* Sr5O2(AsO4)2 (P4212), (201) surface: r²SCAN (remark: perhaps lowered by a distortion) surface energy 0.72 J/m²
* BiMgO(PO4) (P21/c), (111) surface: r²SCAN surface energy 0.78 J/m²